transition-state theory on HSE06-D3(BJ)//r²SCAN+rVV10 with a ωB97M-V cluster correction run on α-cristobalite SiO2(101) with 4.9 F atoms per nm², etch step (*O)SiF3 + F(g) → *O• + SiF4(g) (F• breaking the last Si-O back bond, from the Si side; once the site has reacted with 2 HF), 1.63 nm² surface cell (remark: r2SCAN+rVV10 missed its lab check on barriers; a barrierless path may exist; semilocal DFT tends to lower or remove radicals' barriers) finished: log10(rate/s⁻¹) per free site, from the gas at 1 Torr and 25 °C = -3.0, log10(rate/s⁻¹) per free site, from the gas at 1 Torr and 250 °C = 0.0, log10(rate/s⁻¹) per free site, from the gas at 1 Torr and 600 °C = 1.7
transition-state theory on ωB97M-V//r²SCAN+rVV10 with a CCSD(T) cluster correction run on dimerized Ge(100)-(2×1), θ(H) = 1 ML, one H on every dimer atom, reaction Ge-H* + SiCl4 → Ge-Cl* + SiHCl3 (ligand's swap with surface hydrogen), 1.28 nm² surface cell (remark: not checked against measurements) finished: log10(rate/s⁻¹) per free site from the gas at 1 Torr, 100 °C = -17.6, log10(rate/s⁻¹) per free site from the gas at 1 Torr, 200 °C = -13.5, log10(rate/s⁻¹) per free site from the gas at 1 Torr, 300 °C = -10.9, log10(rate/s⁻¹) per free site from the gas at 1 Torr, 400 °C = -9.0, log10(k/s⁻¹) from the adsorbed state at 100 °C = -11.7, log10(k/s⁻¹) from the adsorbed state at 200 °C = -6.6